Calculated properties

formula; system; functional; remark; Arrhenius Ea of the reaction from the adsorbed state at 250 °C [eV]; log10 of the forward rate constant from the adsorbed state (s⁻¹) at 250 °C; log10 of the reaction probability at 250 °C
clean (111) facet of Cu; "reaction [C3H4F3S]* + HfCl4 → Cl* + [C3H4F3S]HfCl3 at a full inhibitor layer of CF3C2H4SH (bound by CF3C2H4SH → C3H4SF3* + ½ H2; 6.1 per nm²), cell footprint 1.48 nm², gas pressure set to 10 Pa"; transition-state theory on rev-vdW-DF2//r2SCAN+rVV10; "not checked against measurements; a higher saddle may lie on the way; a surface atom is drawn up, over an unknown barrier; an inhibitor lifts off the surface, over an unknown barrier; from a constrained structure, not a true saddle; the products lie above the transition state; with estimated vibrations"; 2.35; -9.9; -24.6